First-principles data

orthorhombic AgCa₃Pd₃Sr in Pmm2, No. 25
functional: r2SCAN meta-GGA
remark: doubtful
excess enthalpy over a mechanical mixture of P4/mmm SrCa₃Pd₄ and P4/mmm SrCa₃Ag₄: -12.40 meV/atom